Q: What does BEEF-vdW on rev-vdW-DF2 geometries give for an ordered monolayer of the carboxylic acid C19H38O2 (R-COOH → RCOO* + ½ H2, R = octadecyl) on bare Ta(110) substrate (remark: this kind of calculation missed its lab check; at one density or more, a carboxylate has bent over, and binds through its carbon too)?
A: The surface coverage that minimizes the energy per molecule (out of 3.72, 4.35 and 5.21) is 3.72 molecules/nm².

Task: estimate the BEEF-vdW on rev-vdW-DF2 geometries result for an ordered monolayer of the alcohol C10H5F17O (R-OH → RO* + ½ H2, R = 1H,1H,2H,2H-perfluorodecyl) on bare Al(111) substrate (remark: this kind of calculation missed its lab check).
Answer: surface coverage that minimizes the energy per molecule (out of 2.42, 2.9 and 3.63) 2.42 molecules/nm²

Q: What does optB88-vdW on rev-vdW-DF2 geometries give for an ordered monolayer of the thiol C10H5F17S (R-SH → RS* + H*, R = 1H,1H,2H,2H-perfluorodecyl, H* on a surface anion) on clean β-Ga2O3 (010) surface (remark: this kind of calculation missed its lab check)?
A: The packing density with the lower energy per molecule (1.46 vs. 2.91) is 1.46 molecules/nm².